At the DD-PBE0 level, Br6IrLiNa2 (P-3m1) shows a calculated band gap of 4.53 eV.